Simulation summary

compound, case, method, remark, result
"GaP(110), otherwise clean", "reaction C2H5* + H* → C2H6(g) (recombinative desorption) at two bonded surface atoms (Ga-C2H5 and P-H), 1.25 nm² cell", transition-state theory on RPBE//r2SCAN+rVV10, r2SCAN+rVV10 missed its lab check on barriers; a higher saddle may lie on the way, log10 of the rate constant of crossing the barrier in s⁻¹ (400 °C) 0.1; log10 of the rate constant of crossing the barrier in s⁻¹ (550 °C) 2.4; log10 of the rate constant of crossing the barrier in s⁻¹ (700 °C) 4.0
clean (110) surface of GaAs, "reaction H2S(g) → SH* + H* (dissociative adsorption; SH goes to the Ga atom and H to the As atom) at two top atoms that face each other across a trough (bare Ga and bare As), 1.35 nm² cell", transition-state theory on HSE06-D3(BJ)//r2SCAN+rVV10, r2SCAN+rVV10 missed its lab check on barriers, "log10 of the rate constant of crossing the barrier in s⁻¹ (from the adsorbed state, 400 °C) 10.3; log10 of the rate constant of crossing the barrier in s⁻¹ (from the adsorbed state, 550 °C) 10.7; log10 of the rate constant of crossing the barrier in s⁻¹ (from the adsorbed state, 700 °C) 11.0"
diamond(111) that is otherwise H-covered, "reaction CH3* + H* → CH4(g) (recombinative desorption) at two neighbouring top atoms (C-CH3 and C-H), 0.88 nm² cell", transition-state theory on r2SCAN+rVV10, this method missed its lab check on barriers; a spin crossing wasn't calculated, log10 of the rate constant of crossing the barrier in s⁻¹ (700 °C) -1.9; log10 of the rate constant of crossing the barrier in s⁻¹ (900 °C) 1.1; log10 of the rate constant of crossing the barrier in s⁻¹ (1100 °C) 3.3
otherwise bare Si(001)-(2×1), "reaction SiH2Cl* → SiH2* + Cl* (decomposition of an adsorbed fragment; the group's Cl moves to a surface Si atom that is three or more bonds from its site, and its Si atom bonds to a surface Si atom that is two bonds from its site) at the two atoms of one dimer (Si-SiH2Cl and Si-Cl), 2.36 nm² cell", transition-state theory on RPBE//r2SCAN+rVV10, "r2SCAN+rVV10 missed its lab check on barriers; a state with two lone dangling bonds may have a lower, spin-polarized form; the reference surface relaxed to a lower form", log10 of the rate constant of crossing the barrier in s⁻¹ (400 °C) 6.4; log10 of the rate constant of crossing the barrier in s⁻¹ (600 °C) 7.7; log10 of the rate constant of crossing the barrier in s⁻¹ (800 °C) 8.4; log10 of the rate constant of crossing the barrier in s⁻¹ (1000 °C) 9.0